When Na2SO4-V ((001) in-plane biaxial strain of +4.5%, no out-of-plane cell relaxation) is calculated with PET-OMAD-S (machine-learned potential), the energy relative to the unstrained cell is 12.66 meV/atom and the mean in-plane stress, positive in tension is 3.008 GPa. When a two-dimensional structure of ordered AlSe0.5S0.5 (under an in-plane biaxial strain of +1%) is calculated with MACE-MPA-0 (machine-learned potential), the energy relative to the unstrained cell is 1.804 meV/atom and the mean in-plane stress, positive in tension is 0.948 N/m. We ran PBEsol on In2VPO8 (Amm2) (+3.6% biaxial strain in the (001) plane, other dimensions held) and found that its energy relative to the unstrained cell is 21.77 meV/atom and its mean in-plane stress, positive in tension is 7.263 GPa. We ran PBEsol+D3(BJ) on chalcopyrite CuInSe2 (ε_[110] = +0.75%, uniaxial) and found that its energy relative to the unstrained cell is 0.205 meV/atom and its uniaxial stress, positive in tension is 0.459 GPa. We ran MACE-MPA-0+D3(BJ) (machine-learned potential) on W3MoSe6Te2 (P3m1) (-0.75% biaxial strain in the (0001) plane) and found that its energy relative to the unstrained cell is 1.296 meV/atom and its mean in-plane stress, positive in tension is -1.313 GPa. We ran CHGNet 0.3.0+D3(BJ) (machine-learned potential) on AlBNP (P-6m2) (+2% uniaxial deformation along [11-20], cell otherwise fixed) and found that its energy relative to the unstrained cell is 2.443 meV/atom and its uniaxial stress, positive in tension is 5.263 GPa. We ran GFN1-xTB (tight binding) on alpha-Si3N4 (+1.6% biaxial strain parallel to (0001)) and found that its energy relative to the unstrained cell is 6.339 meV/atom and its mean in-plane stress, positive in tension is 5.526 GPa. When ordered Ta0.5Nb0.5Co3 (P4/mmm) (ε_[100] = -2%, uniaxial) is calculated with MACE-MPA-0 (machine-learned potential), the energy relative to the unstrained cell is 3.165 meV/atom and the uniaxial stress, positive in tension is -4.015 GPa. When PbSn4Se5 (I4/mmm) (-1.2% biaxial strain parallel to (001)) is calculated with r2SCAN, the energy relative to the unstrained cell is 3.802 meV/atom and the mean in-plane stress, positive in tension is -1.822 GPa. When ordered Ge0.5Si0.5O2 (Cmmm) (ε_[100] = +1.2%, uniaxial) is calculated with PBE, the energy relative to the unstrained cell is 1.512 meV/atom and the uniaxial stress, positive in tension is 4.988 GPa. We ran PBEsol+D3(BJ) on Na2LiF3 (P-3m1) (-1% biaxial strain in the (0001) plane) and found that its energy relative to the unstrained cell is 0.678 meV/atom and its mean in-plane stress, positive in tension is -1.077 GPa. We ran PET-OMat-S+D3(BJ) (machine-learned potential) on wurtzite ZnTe (-3% uniaxial deformation along [0001], cell otherwise fixed) and found that its energy relative to the unstrained cell is 8.496 meV/atom and its uniaxial stress, positive in tension is -3.269 GPa. We ran PET-OMat-S+D3(BJ) (machine-learned potential) on MoSTe (R3m) (+1.2% biaxial strain parallel to (0001)) and found that its energy relative to the unstrained cell is 4.062 meV/atom and its mean in-plane stress, positive in tension is 2.682 GPa. When Ga2Al2P3As (Pm) (+1.2% biaxial strain parallel to (100)) is calculated with PET-OMAD-S (machine-learned potential), the energy relative to the unstrained cell is 3.149 meV/atom and the mean in-plane stress, positive in tension is 1.970 GPa. When Ti8N5 (P-4m2) (-0.75% biaxial strain parallel to (100)) is calculated with GFN1-xTB (tight binding), the energy relative to the unstrained cell is 0.663 meV/atom and the mean in-plane stress, positive in tension is -1.589 GPa. We ran SevenNet-0 (machine-learned potential) on SnGe2Si3N8 (Pm) (ε_[100] = -2%, uniaxial) and found that its energy relative to the unstrained cell is 2.427 meV/atom and its uniaxial stress, positive in tension is -3.091 GPa. When LiV2O4 (Fd-3m) (+1.5% biaxial strain in the (001) plane) is calculated with CHGNet 0.3.0 (machine-learned potential), the energy relative to the unstrained cell is -0.228 meV/atom and the mean in-plane stress, positive in tension is 0.370 GPa. We ran MACE-MPA-0 (machine-learned potential) on GeSi4C (P3m1) (+1% biaxial strain parallel to (0001)) and found that its energy relative to the unstrained cell is 1.373 meV/atom and its mean in-plane stress, positive in tension is 1.272 GPa. When RuNiAl2 (P4/mmm) (+1% biaxial strain parallel to (001)) is calculated with PET-OMat-S (machine-learned potential), the energy relative to the unstrained cell is 2.420 meV/atom and the mean in-plane stress, positive in tension is 3.006 GPa. When a two-dimensional structure of FeSe (under an in-plane biaxial strain of -1.5%) is calculated with PET-OMat-S (machine-learned potential), the energy relative to the unstrained cell is 3.799 meV/atom and the mean in-plane stress, positive in tension is -1.259 N/m. When rock-salt RbH (Fm-3m) (+1.5% biaxial strain in the (001) plane, other dimensions held) is calculated with PET-MAD-S 1.6 (machine-learned potential), the energy relative to the unstrained cell is 1.275 meV/atom and the mean in-plane stress, positive in tension is 0.486 GPa. We ran SevenNet-0 (machine-learned potential) on Sn4SSe2Te (Pmmm) (+2.25% shear strain between [001] and [010]) and found that its energy relative to the unstrained cell is -0.187 meV/atom and its shear stress is 0.039 GPa. We ran SevenNet-0 (machine-learned potential) on MgCuZn (Imma) (+3% uniaxial deformation along [100], cell otherwise fixed) and found that its energy relative to the unstrained cell is 4.152 meV/atom and its uniaxial stress, positive in tension is 2.754 GPa. We ran PBE on layered α-LiAlO2 (+2.4% biaxial strain parallel to (0001)) and found that its energy relative to the unstrained cell is 13.35 meV/atom and its mean in-plane stress, positive in tension is 10.29 GPa. When ordered AlAs0.5P0.5 (P-4m2) (ε_[001] = -1.5%, uniaxial) is calculated with GFN1-xTB (tight binding), the energy relative to the unstrained cell is 0.907 meV/atom and the uniaxial stress, positive in tension is -0.868 GPa. When wurtzite SiGe (P63mc) (+1.6% biaxial strain in the (10-10) plane) is calculated with GFN1-xTB (tight binding), the energy relative to the unstrained cell is 5.364 meV/atom and the mean in-plane stress, positive in tension is 2.263 GPa. We ran PBE on Ba3SrO2I4 (Cm) (-3.6% uniaxial strain along [010], other dimensions held) (remark: doubtful) and found that its energy relative to the unstrained cell is 8.700 meV/atom. We ran MACE-MPA-0 (machine-learned potential) on InGaPAs (R3m) (+1.2% biaxial strain parallel to (0001)) and found that its energy relative to the unstrained cell is 2.741 meV/atom and its mean in-plane stress, positive in tension is 1.421 GPa. We ran LDA on Ba2InSbSe5 (Cmc2_1) ((001) in-plane biaxial strain of +3%, no out-of-plane cell relaxation) (remark: doubtful) and found that its energy relative to the unstrained cell is 14.92 meV/atom. When Hf3Ti4N7 (R-3m) (-0.8% biaxial strain parallel to (0001)) is calculated with PET-MAD-S 1.6 (machine-learned potential), the energy relative to the unstrained cell is 1.681 meV/atom and the mean in-plane stress, positive in tension is -3.242 GPa. We ran PBE on cubic WO3 (+0.8% biaxial strain parallel to (111)) and found that its energy relative to the unstrained cell is 1.504 meV/atom and its mean in-plane stress, positive in tension is 2.331 GPa. When ordered Mg0.125Zn0.875O (Pm) (+1.6% uniaxial deformation along [010], cell otherwise fixed) is calculated with PET-OMat-S (machine-learned potential), the energy relative to the unstrained cell is 1.828 meV/atom and the uniaxial stress, positive in tension is 2.965 GPa.